{"compound": "scheelite-type VLuO4", "space_group": "I4_1/a, tetragonal", "system": "(110) biaxial strain, ε = +1.2%", "method": "r2SCAN", "lattice constant c [Å]": 11.12, "density [g/cm³]": 7.001, "mean distance to the nearest neighbour [Å]": 1.819, "shortest distance from V to its first shell of neighbours [Å]": 1.720, "longest distance from V to its first shell of neighbours [Å]": 1.732, "strain normal to the (110) plane [%]": -1.073, "experiment": "VLuO4 (zircon-type, I41/amd): density = 6.266 g/cm³ (single crystal, 296 K, X-ray density, single-crystal X-ray diffraction)"}
{"compound": "MoZnN2", "space_group": "P6_3mc, hexagonal", "system": "(10-10) biaxial strain, ε = +2%", "method": "r2SCAN", "lattice constant c [Å]": 11.64, "density [g/cm³]": 7.276, "mean distance to the nearest neighbour [Å]": 2.011, "shortest distance from Zn to its first shell of neighbours [Å]": 1.917, "longest distance from Zn to its first shell of neighbours [Å]": 2.160, "strain normal to the (10-10) plane [%]": -1.077}
{"compound": "Ni3RuLu2", "space_group": "R-3m, rhombohedral", "system": "(10-10) biaxial strain, ε = -2.4%", "method": "r2SCAN", "lattice constant c [Å]": 12.38, "density [g/cm³]": 11.85, "mean distance to the nearest neighbour [Å]": 2.599, "shortest distance from Ru to its first shell of neighbours [Å]": 2.508, "longest distance from Ru to its first shell of neighbours [Å]": 2.518, "strain normal to the (10-10) plane [%]": 2.575}
{"compound": "MgKPCl6", "space_group": "P312, trigonal", "system": "(10-10) biaxial strain, ε = +1.2%", "method": "r2SCAN", "lattice constant c [Å]": 7.036, "density [g/cm³]": 2.047, "mean distance to the nearest neighbour [Å]": 2.502, "shortest distance from P to its first shell of neighbours [Å]": 2.358, "longest distance from P to its first shell of neighbours [Å]": 2.511, "strain normal to the (10-10) plane [%]": -0.981}
{"compound": "Mg5ZnSe2Te4", "space_group": "P3m1", "method": "r2SCAN", "remark": "doubtful: two programs disagree under PBEsol", "lattice constant c [Å]": 21.66}
{"compound": "hcp Cd", "system": "uniaxial [11-20] strain of -2.25%", "method": "r2SCAN", "lattice constant c [Å]": 6.103, "density [g/cm³]": 8.281, "mean distance to the nearest neighbour [Å]": 2.910, "shortest distance from Cd to its first shell of neighbours [Å]": 2.910, "experiment": "unstrained Cd (P63/mmc): a = 2.979, c = 5.617 Å (293 K); unstrained Cd (hexagonal, P63/mmc): density = 8.65 g/cm³ (298 K)"}
{"compound": "CuAgSrSi2", "space_group": "F222, orthorhombic", "method": "r2SCAN", "lattice constant c [Å]": 10.21, "density [g/cm³]": 5.576, "mean distance to the nearest neighbour [Å]": 2.617, "mean distance from Sr to its 16 nearest neighbours [Å]": 3.295}
{"compound": "Cu4As", "space_group": "I4/m, tetragonal", "system": "uniaxial [110] strain of -1.2%", "method": "r2SCAN", "lattice constant c [Å]": 3.717, "density [g/cm³]": 8.759, "mean distance to the nearest neighbour [Å]": 2.530, "shortest distance from As to its first shell of neighbours [Å]": 2.533, "longest distance from As to its first shell of neighbours [Å]": 2.657, "mean transverse strain [%]": 0.495}